Computed values

[r2SCAN+rVV10] unsupported 3-cation-layer (100) slab cleaved from ferroelectric o-Hf0.5Zr0.5O2 (Pca21), polar axis c, Hf and Zr in alternate planes, bare (remark: not checked against measurements; it may have no barrier to the lower form; only metastable; the k-mesh can miss a band edge): ionisation energy (polarization's positive face) = 7.19 eV, ionisation energy (polarization's negative face) = 7.32 eV, electron affinity (polarization's positive face) = 3.44 eV, electron affinity (polarization's negative face) = 3.57 eV, theoretical band gap (counting any surface states) = 3.75 eV